Task: estimate the r2SCAN with HSE06 band edges result for the ZnS(001)/VSi2 interface (remark: this method failed a lab check: a barrier's change between two contacts on one III–V crystal; this method failed a lab check: a barrier's change between two nitrides or other such compounds on Si or Ge).
Answer: electron barrier 1.25 eV and hole barrier 2.11 eV

Task: estimate the r2SCAN+rVV10 with HSE06 band edges result for the Im-3m Na(100)/Pm-3m BaSnO3(100) contact (remark: this method failed a lab check: a barrier's change between two metals on one substrate).
Answer: electron barrier -0.737 eV and hole barrier 3.32 eV

Q: What does r2SCAN with HSE06 band edges give for the CdSe(0001)/PdCoO2 interface (remark: this method failed a lab check: a barrier's change between two contacts on one III–V crystal; this method failed a lab check: a barrier's change between two nitrides or other such compounds on Si or Ge)?
A: The electron barrier is 0.289 eV and the hole barrier is 1.13 eV.

As measured, ErSi on Si has a Schottky barrier for electrons of 0.28 eV (film, to inversion layer on p-type Si) and a Schottky barrier for holes of 0.84 eV (p-type substrate).
Q: What does r2SCAN with HSE06 band edges give for ErSi on Si(111) (remark: 4f levels left out)?
A: The electron barrier is 0.434 eV and the hole barrier is 0.685 eV.